Ir(acac) adsorbed on Ir(111), acac: acetylacetonate by rev-vdW-DF2 => longest C-O bond length in the adsorbate 1.36 angstrom
germanium in Fd-3m, [210] tensile deformation with full transverse and shear relaxation by RPBE (remark: not checked against measurements) => critical engineering strain ε_c at peak tensile stress 22.5 %
H* on clean InAs(110), 0.64 adsorbates per nm² by r2SCAN+rVV10 (remark: this method missed its lab check) => binding energy to the surface (negative if bound) -1.81 eV, binding energy relative to ½ H2 (negative = more stable than ½ H2) 0.53 eV
c-boron nitride, F_N, q = +1, spin S = 1/2 by r²SCAN (remark: rough, as an atom is too loosely held to be harmonic) => spring constant along the F–B axis for each of the 3 nearest B atoms -5.1 eV/Å², k_stretch(F–B) for the 4th nearest B 1.7 eV/Å²
Ru(0001), with a quarter layer of O in hcp hollows (2×2), etch step HF(g) → F (on 1 Ru) + H (on 1 O) (HF splitting its H-F bond, starting over Ru and O), 1.01 nm² cell by r2SCAN+rVV10 => zero-point energy correction to the activation barrier, relative to the adsorbed state -0.10 eV, zero-point contribution to the energy of the transition state above the separated reactants -0.04 eV, ZPE contribution to the adsorption energy of the unreacted adsorbed state 0.06 eV, reaction ZPE change, ΔZPE_rxn (product minus separated reactants) 0.07 eV
monoclinic HfO2 in P21/c, Ni on Hf's site, net spin 2 μB at charge +2 and 1 μB at charge +1 by r²SCAN (remark: the same atoms are lower as another defect; one charge would lose its carrier to a band; from an extrapolated curve; such values missed their lab check) => E_rel (q = +2, from the q = +1 geometry) 0.51 eV, Huang-Rhys parameter for charge state +2, from the relaxed geometry of charge state +1 14
clean Mo(110), MoF6 adsorbed, A = 1.12 nm², P = 10 Pa by transition-state theory on r2SCAN+rVV10 => log10 of the equilibrium site occupancy (fraction of sites) by the intact molecule at 250 °C, neglecting reactions 0.0
loss of Br⁻ from NbOBr2 on gas-phase electron attachment to leave neutral NbOBr by PBE0-D3(BJ)//ωB97X-D3(BJ) (remark: not checked against measurements) => reaction threshold energy from thermochemistry at 0 K 0.87 eV
Sn–Pt pair (neutral atoms, isolated), lowest electronic state found, classical scattering, repulsive part of the potential, vs. center-of-mass energy by scalar-relativistic PBE0 (remark: not checked against measurements) => σ_MT(E = 100 eV) 5.66 Å², σ_MT(E = 300 eV) 3.75 Å², σ_MT(E = 1000 eV) 2.17 Å², σ_MT(E = 3000 eV) 1.22 Å²
rhenium at the coincidence-lattice interface of molybdenum (110) with the (0001) face of β-phase Si3N4, preferred site, area per solute 1.05 nm², surface cell ratio 15:2, relative rotation 19.5°, residual Si3N4 strain 3.6% / 1.5% by r²SCAN (remark: an idealized interface, with no sites tried inside the Si3N4) => nearest Si neighbour distance from the Re solute 2.43 angstrom, nearest Mo neighbour distance from the Re solute 2.52 angstrom, nearest N neighbour distance from the Re solute 3.20 angstrom, Q_Bader(Re solute) -0.83 e, Hirshfeld magnetic moment on the Re solute atom 0.00 Bohr magnetons, Voronoi polyhedral volume of the Re solute atom 15.1 Å3
gas-phase reaction Ge(iBu)4 → GeH(iBu)3 + Me2C=CH2 by transition-state theory on PBE0-D3(BJ) (remark: not checked against measurements) => log10 of the HPL rate constant k∞ in s⁻¹ at 200 °C -24.1, log10 of the HPL rate constant k∞ in s⁻¹ at 300 °C -17.4, log10 of the HPL rate constant k∞ in s⁻¹ at 400 °C -12.7
Ca2In in Pnma, r2SCAN-relaxed structure, b < a < c by PBEsol + Boltzmann transport with a constant mean free path (remark: not checked against measurements) => transverse orbital magnetoresistance Δρ/ρ at Bλ = 100 T nm (averaged over three axes) 3.6 %, transverse orbital magnetoresistance Δρ/ρ at Bλ = 1000 T nm (averaged over three axes) 93 %, orbital Δρ/ρ (B ∥ I, three-axis average, Bℓ = 100 T nm) 1.6 %, orbital Δρ/ρ (B ∥ I, three-axis average, Bℓ = 1000 T nm) 27 %